First-principles data

Cd4SSe2Te (space group R3m), -2% biaxial strain in the (10-10) plane / MACE-MPA-0 (machine-learned potential) / V/N 30.2 Å³/atom
tetragonal InTaO4 (indium tantalate) (space group I4_1/a, No. 88) / r²SCAN / ε(0) 68.4
K2LiAlH6 (space group Fm-3m), +0.8% biaxial strain in the (001) plane / PBEsol (remark: without LO-TO splitting) / highest-frequency Γ mode without LO–TO splitting 1469 cm⁻¹
trigonal HfPt2S2Se4 (space group P3m1, No. 156) / vdW-DF2 (remark: doubtful: it includes the strain energy of another functional's geometry) / E_form -0.63 eV atom⁻¹